Computed values

1. ordered CdGeP1.5As0.5 (C2): DFT (PBEsol) effective mass of electrons 0.05 m_0
2. Ca3SrTaNbO9 (P3m1): DFT (PBEsol) effective mass of electrons 0.68 m_0
3. BaSr3Te4 (P4/mmm): DFT (r2SCAN) effective mass of electrons 0.38 m_0
4. Sr6SnO8 (Fm-3m): mBJ effective mass of electrons 0.54 m_0
5. Li2TlNO4 (I-42m): DFT (PBEsol) effective mass of electrons 0.72 m_0
6. ZrPtSSe3 (Pm): HSE06+D3(BJ) (remark: doubtful) effective mass of electrons 0.38 m_0
7. Cs2AcLaSe4 (P2/m): TM (remark: doubtful) effective mass of electrons 0.52 m_0
8. Sc2CdO4 (R3m): vdW-DF-cx+U effective mass of electrons 0.46 m_0
9. In5Sb3As2 (C2): hybrid DFT (HSE06) (remark: doubtful: the gap is so narrow that the bands may be inverted) effective mass of electrons 0.02 m_0
10. Al3NPAs (Imm2): DFT (LDA) effective mass of electrons 0.17 m_0
11. P4Se4Br3Cl (Cm): r2SCAN+D3(BJ) effective mass of electrons 0.42 m_0
12. Te4SbAs3I4 (Cm): DFT (LDA) effective mass of electrons 0.22 m_0
13. ordered LiInS1.5Se0.5 (C2): DFT (r2SCAN) effective mass of electrons 0.30 m_0
14. ordered Sn0.2Ge0.8Se0.4Te0.6 (Cm): DFT (r2SCAN) effective mass of electrons 0.25 m_0
15. Cd4SSe2Te (I-42m): HISS+SOC effective mass of electrons 0.13 m_0
16. MgCu2SiTe4 (I-42m): DFT (PBEsol) (remark: doubtful) effective mass of electrons 0.10 m_0
17. LaScInN3 (P2/m): DFT (r2SCAN) effective mass of electrons 0.53 m_0
18. Sn5MgS4Te2 (P3m1): hybrid DFT (HSE06) effective mass of electrons 0.41 m_0
19. Sn3S5Se (Cm): HSE06+D3(BJ) (remark: doubtful) effective mass of electrons 0.36 m_0
20. BaSrAgAuO4 (P-1): DFT (r2SCAN) effective mass of electrons 0.45 m_0
21. HfSnGe2O8 (Cmm2): DFT (PBEsol) effective mass of electrons 0.27 m_0
22. ordered In0.2Ga0.2Al0.6Sb (Imm2): DFT (r2SCAN) effective mass of electrons 0.10 m_0
23. LiLu2NbO6 (R3): DFT (r2SCAN) (remark: doubtful) effective mass of electrons 3.14 m_0
24. ordered BeZn1.5Cd0.5SeSTe (P1): AK13 effective mass of electrons 0.28 m_0